Calculated properties

Within r2SCAN+rVV10, Cu2MgSe6 (No. 58) is found to have a density of 5.63 g/cm^3, a cohesive energy (E_coh) of 3.31 eV/atom and a DOS at the Fermi level of 0.375 per eV per atom.
Within r2SCAN+U, 2H-CuAlO2 (P63/mmc) is found to have a density of 5.12 g/cm^3 and an energy above the convex hull of competing phases of -43 meV atom⁻¹. In experiments on CuAlO2 (rhombohedral, R-3m), the density is 5.104 g/cm³ (X-ray).